Calculated properties

According to rev-vdW-DF2, ZnLaYAl (space group F4̄3m) has a D(E) averaged from about 0.2 eV below to about 0.2 eV above EF of 0.821 states/eV per atom and a mean carrier speed at the Fermi energy of 2.871 10⁵ m/s.
At the HSE06 hybrid DFT level, half-Heusler TiPtGe (space group F-43m) (-0.8% biaxial strain in the (001) plane) shows a calculated min. direct gap of 2.601 eV, a strain energy per atom of 1.361 meV atom⁻¹ and an average in-plane stress (tensile positive) of -1.695 GPa.
At the r2SCAN meta-GGA level, ZnC₄H₄Se₃S (space group P1) shows a mass density of 2.699 g/cm^3, an average nearest-neighbour interatomic distance of 1.471 angstrom, a cell length a of 5.971 angstrom, a length of lattice vector b of 6.092 angstrom, a c of 7.677 angstrom and an average S nearest-neighbor distance of 1.672 angstrom.
According to mBEEF, CaTaNO₂ (space group I4/mcm) has a reciprocal of the direction-averaged inverse hole effective mass of 0.373 m0.